DFT results

## clean (110) facet of Cu, reaction MoCl5 → MoCl5* (between the inhibitors) at a full inhibitor layer of butanethiol (bound by BuSH → C4H9S* + ½ H2; 5.6 per nm²), less one molecule per cell,, 1.08 nm² supercell
r2SCAN+rVV10 results
remark: not checked against measurements; the adsorbed precursor is ionized, so this holds only at about one per cell; the inhibitors move aside, over an unknown barrier; the top may be a constrained point on the way into the layer
activation barrier (from the adsorbed state): 0.30 eV

## disordered RuO₂ layer on Ru(0001), with 3.8 OH per nm² (a model of ruthenium's native oxide), reaction Ru(chd)(CO)3 → Ru(chd)(CO)2* + CO (Ru(chd)(CO)3 = tricarbonyl(1,3-cyclohexadiene)ruthenium), 1.57 nm² supercell
RPBE//r2SCAN+rVV10 results
remark: r2SCAN+rVV10 missed its lab check on barriers; a lower, reacted state exists; a structure isn't fully relaxed; its electronic state is in doubt; one patch of a glass that a learned potential made; other bonds change too
activation barrier (from the adsorbed state): 1.06 eV

## amorphous Si3N4 with 4.3 NH2 and 4.3 NH per nm², reaction N-H* + HfCl4 → N-HfCl3* + HCl at a full inhibitor layer of (3-aminopropyl)triethoxysilane (bound by APTES → SiC9H22NO3* + H*; 1.7 per nm²), less one molecule per cell,, 1.16 nm² cell, gas at 10 Pa
transition-state theory on ωB97M-V//r2SCAN+rVV10 results
remark: not checked against measurements; an unconfirmed saddle; its edge-sharing tetrahedra may be unusually reactive; one patch of a glass that a learned potential made; the slab has a lower form; with estimated vibrations
Arrhenius activation energy of the reaction from the adsorbed state (250 °C): 0.74 eV
log10 of the rate constant of the reaction from the adsorbed state in s⁻¹ (250 °C): 6.0
log10 of the reverse rate constant in s⁻¹ (250 °C): 12.4
log10 of the reaction probability per collision (250 °C): 0.0

## methylated amorphous SiO2 (a model of SiOCH), with 2.8 Si-CH3 and 1.4 OH per nm², carrying the product of O-H* + Mo(cht)(CO)3 → O-Mo(CO)3(cht·H)*, reaction Mo(CO)3(cht·H)* + H2 → MoH(CO)3(cht·H)* + H* (with that H on an atom that held the fragment), 1.45 nm² supercell
r2SCAN+rVV10 results
remark: a product has no bond to the surface, and might desorb; one patch of a glass that a learned potential made; other bonds change too; the precursor's own reaction is doubtful; the slab may have a lower form
length of the new H-O bond in the product: 0.97 Å
length of the new Mo-H bond in the product: 1.74 Å

## adsorbate-free Cu(111) paired with AlN(0001) bearing one NH₂ or NH₃ on each surface Al atom in a 3:1 ratio, initial uptake of bis(cyclopentadienyl)dimethylhafnium with no inhibitor, precursor partial pressure 10 Pa
transition-state theory on rev-vdW-DF2//r2SCAN+rVV10 (no better than guessing on published processes) results
remark: this method missed its lab check on sticking probabilities; first steps on ideal surfaces, not a film's selectivity; the limits are for a further step that takes 1 s or no time; this approach missed its lab check on selectivity; uptake on AlN is rough; uptake on Cu(111) may be too high
lower limit of log10 of the uptake rate on Cu(111) over that on AlN (150 °C): 14.9
lower limit of log10 of the uptake rate on Cu(111) over that on AlN (250 °C): 12.2
lower limit of log10 of the uptake rate on Cu(111) over that on AlN (350 °C): 10.4
upper limit of log10 of the uptake rate on Cu(111) over that on AlN (150 °C): 18.6
upper limit of log10 of the uptake rate on Cu(111) over that on AlN (250 °C): 14.9

## hydroxylated monoclinic ZrO2(-111), with 4.5 bridging OH per nm², reaction [C2H5O]* + MoCl5 → Cl* + [C2H5O]MoCl4 at a full inhibitor layer of ethanol (bound by EtOH + OH* → C2H5O* + H2O; 4.5 per nm²), 1.33 nm² cell
optB88-vdW//r2SCAN+rVV10 results
remark: not checked against measurements; in the adsorbed product the ligand only bridges to the surface
reaction energy (from the separated reactants to the adsorbed products): -2.01 eV

## H-covered Ru(0001) (θ = 1 ML, fcc hollow) versus amorphous SiO₂ (4.1 OH per nm²), initial uptake of methoxo(methyl)bis(methylcyclopentadienyl)hafnium with no inhibitor, precursor partial pressure 10 Pa
transition-state theory on r2SCAN+rVV10 (no better than guessing on published processes) results
remark: this method missed its lab check on sticking probabilities; first steps on ideal surfaces, not a film's selectivity; one patch of a glass that a learned potential made; the limits are for a further step that takes 1 s or no time; the reference surface relaxed to a lower form; the slab has a lower form; this approach missed its lab check on selectivity; uptake on H-covered Ru may be too high
lower limit of log10 of the uptake rate on H-covered Ru over that on SiO2 (150 °C): -13.9
lower limit of log10 of the uptake rate on H-covered Ru over that on SiO2 (250 °C): -11.6
lower limit of log10 of the uptake rate on H-covered Ru over that on SiO2 (350 °C): -9.5
upper limit of log10 of the uptake rate on H-covered Ru over that on SiO2 (150 °C): -5.8
upper limit of log10 of the uptake rate on H-covered Ru over that on SiO2 (250 °C): -5.0
upper limit of log10 of the uptake rate on H-covered Ru over that on SiO2 (350 °C): -4.0

## clean (111) facet of Pt, MoO2Cl2 adsorbed on a full inhibitor layer of butylphosphonic acid (bound by BuPO3H2 → PC4H10O3* + ½ H2; 4.8 per nm²), less one molecule per cell,, 1.67 nm² supercell
r2SCAN+rVV10 results
remark: not checked against measurements; includes a rearrangement of the surface; the reference layer relaxed to a lower form
molecular adsorption energy (negative if bound): -1.79 eV

## OH-terminated a-Ta₂O₅ (4.7 groups/nm²) following O–H* + Mo[NC(CH3)3]2[N(CH3)2]2(g) → O–Mo[NC(CH3)3]2[N(CH3)2]* + HN(CH3)2(g), reaction Mo(NtBu)2(NMe2)* + H2 → MoH(NtBu)2* + HNMe2, 1.27 nm² supercell
ωB97M-V//r2SCAN+rVV10 results
remark: not checked against measurements; one patch of a glass that a learned potential made; the reference surface relaxed to a lower form; the slab has a lower form
activation barrier (from the adsorbed state): 1.24 eV
transition-state energy (relative to the separated reactants): 1.16 eV
reaction energy (from the separated reactants to the adsorbed products): -0.68 eV
reaction energy (from the separated reactants to the separated products): 0.67 eV
desorption energy of the gaseous product: 1.34 eV

## a-Al₂O₃ (F coverage: 7.2 nm⁻²), reaction F* + MoCl5 → Cl* + MoFCl4 at a full inhibitor layer of aniline (bound by aniline → aniline*; 0.9 per nm²), 10 Pa gas pressure, 1.11 nm² cell
transition-state theory on HSE06-D3(BJ)//r2SCAN+rVV10 results
remark: not checked against measurements; from a constrained structure, not a true saddle; one patch of a glass that a learned potential made; the products lie above the transition state; the slab has a lower form; with estimated vibrations
Arrhenius activation energy of the reaction from the adsorbed state (400 °C): 0.74 eV
log10 of the rate constant of the reaction from the adsorbed state in s⁻¹ (400 °C): 7.7
log10 of the reaction probability per collision (400 °C): -3.1

## bare Ru(0001) vs. a-HfO₂ (6.7 OH/nm²), initial uptake of dimethylbis(methylcyclopentadienyl)hafnium with no inhibitor, precursor partial pressure 10 Pa
transition-state theory on optB88-vdW//r2SCAN+rVV10 (no better than guessing on published processes) results
remark: r2SCAN+rVV10 missed its lab check on sticking probabilities; first steps on ideal surfaces, not a film's selectivity; one patch of a glass that a learned potential made; this approach missed its lab check on selectivity; uptake on HfO2 is rough; uptake on Ru(0001) may be too high
log10 of the uptake rate on Ru(0001) over that on HfO2 (150 °C): 0.7
log10 of the uptake rate on Ru(0001) over that on HfO2 (250 °C): 1.8
log10 of the uptake rate on Ru(0001) over that on HfO2 (350 °C): 2.7

## bare cubic TaN(100), distorted, H2 adsorbed on a full inhibitor layer of acetic acid (bound by AcOH → C2H3O2* + ½ H2; 5.2 per nm²), 1.54 nm² cell
r2SCAN+rVV10 results
remark: the ideal slab's distortion is peculiar to this cell
change in the cell's dipole moment on adsorption (positive if its positive end points outward): -0.02 e Å
change in work function on adsorption: 0.03 eV
zero-point correction to the adsorption energy: 0.08 eV
harmonic entropy of adsorption (250 °C, 1 bar): -90 J/(mol K)

## bare Co(0001), dicarbonyl(cyclopentadienyl)cobalt adsorbed on a full inhibitor layer of (dimethylamino)trimethylsilane (bound by SiMe3(NMe2) → SiC5H14N* + ½ H2; 2.0 per nm²), less one molecule per cell,, 1.47 nm² cell
r2SCAN+rVV10 results
remark: not checked against measurements
molecular adsorption energy (negative if bound): -2.80 eV

## clean (110) facet of W, reaction Hf(NEtMe)4 → C12H31HfN4* + H* (by C-H scission; Hf(NEtMe)4 = tetrakis(ethylmethylamido)hafnium) at a full inhibitor layer of butanethiol (bound by BuSH → C4H9S* + ½ H2; 6.1 per nm²), less one molecule per cell,, 1.48 nm² supercell
r2SCAN+rVV10 results
remark: the reference layer relaxed to a lower form
Bader charge of the reacting C atom at the transition state: -0.22 e
Bader charge of the reacting H atom at the transition state: -0.21 e

## a-HfO₂ (F coverage: 6.7 nm⁻²), MoO2Cl2 adsorbed on a full inhibitor layer of (dimethylamino)trimethylsilane (bound by SiMe3(NMe2) + F* → C2H6N* + SiC3H9F; 2.5 per nm²), 1.19 nm² supercell
r2SCAN+rVV10 results
remark: not checked against measurements; includes a rearrangement of the surface; one patch of a glass that a learned potential made; the slab has a lower form
molecular adsorption energy (negative if bound): -1.37 eV

## Ru(0001) with a (2×2) overlayer of 0.25 ML O in hcp hollow sites, reaction O-[C3H9Si]* + Hf(NMe2)4 → O-Hf(NMe2)3* + [C3H9Si]NMe2 (Hf(NMe2)4 = tetrakis(dimethylamido)hafnium) at a full inhibitor layer of (dimethylamino)trimethylsilane (bound by SiMe3(NMe2) → SiC3H9* + C2H6N*; 1.1 per nm²), 1.76 nm² supercell
rev-vdW-DF2//r2SCAN+rVV10 results
remark: not checked against measurements
reaction energy (from the separated reactants to the adsorbed products): -1.76 eV

## Si(100)-(2×1), with one H on each dimer atom, reaction Si-H* + MoO2Cl2 → Si-Cl* + MoHO2Cl, 1.18 nm² cell, gas at 10 Pa
transition-state theory on r2SCAN+rVV10 results
remark: this method missed its lab check on sticking probabilities; a lower, reacted state exists
log10 of the net rate per site in s⁻¹, ignoring competing reactions (150 °C): -8.0
log10 of the net rate per site in s⁻¹, ignoring competing reactions (250 °C): -6.5
log10 of the net rate per site in s⁻¹, ignoring competing reactions (350 °C): -5.6
log10 of the net rate per site in s⁻¹, ignoring competing reactions (450 °C): -4.8

## a-InGaZnO₄ with a surface OH coverage of 6.9 per nm², reaction Hf(NEtMe)4 → Hf(NEtMe)3* + NEtMe* (Hf(NEtMe)4 = tetrakis(ethylmethylamido)hafnium), 2.33 nm² supercell
rev-vdW-DF2//r2SCAN+rVV10 results
remark: not checked against measurements; one patch of a glass that a learned potential made; the slab has a lower form
reaction energy (from the separated reactants to the adsorbed products): -1.27 eV

## hydroxylated rutile SnO₂(110) (4.7 terminal and 4.7 bridging OH per nm²), reaction O-H* + Ru(dmbd)(CO)3 → O-Ru(CO)3(dmbd·H)* (Ru(dmbd)(CO)3 = tricarbonyl(2,3-dimethylbutadiene)ruthenium), 10 Pa gas pressure, 1.29 nm² cell
transition-state theory on optB88-vdW//r2SCAN+rVV10 results
remark: r2SCAN+rVV10 missed its lab check on sticking probabilities; other bonds change too; sensitive to the slab's thickness; the saddle may be that of another motion; with estimated vibrations
Arrhenius activation energy of the reaction from the adsorbed state (250 °C): 1.12 eV
log10 of the rate constant of the reaction from the adsorbed state in s⁻¹ (250 °C): 1.1
log10 of the reverse rate constant in s⁻¹ (250 °C): 4.3
log10 of the forward rate per site in s⁻¹, ignoring the reverse reaction (250 °C): -5.9

## pristine TiC(100), reaction RuCp2 → Ru(C5H5)* + C5H5* (RuCp2 = bis(cyclopentadienyl)ruthenium), 1.21 nm² supercell
rev-vdW-DF2//r2SCAN+rVV10 results
remark: not checked against measurements; the path was followed in a higher electronic state
reaction energy (from the separated reactants to the adsorbed products, with the surface annealed): -0.53 eV

## pristine TiN(100), (ethylcyclopentadienyl)(pyrrolyl)ruthenium adsorbed on a full inhibitor layer of acetylacetone (enol) (bound by Hacac → C5H7O2* + ½ H2; 3.4 per nm²), less one molecule per cell,, 1.78 nm² supercell
optB88-vdW//r2SCAN+rVV10 results
remark: not checked against measurements
molecular adsorption energy (negative if bound): -0.84 eV

## amorphous MoO₃, OH coverage 4.1 nm⁻² (native MoOx model), reaction O-H* + Ru(EtCp)2 → O-Ru(EtCp)* + EtCpH (Ru(EtCp)2 = bis(ethylcyclopentadienyl)ruthenium) at a full inhibitor layer of pyridine (bound by pyridine → C5H4N* + H*; 2.0 per nm²), less one molecule per cell,, 1.46 nm² supercell
optB88-vdW//r2SCAN+rVV10 results
remark: not checked against measurements; one patch of a glass that a learned potential made
reaction energy (from the separated reactants to the separated products): 0.86 eV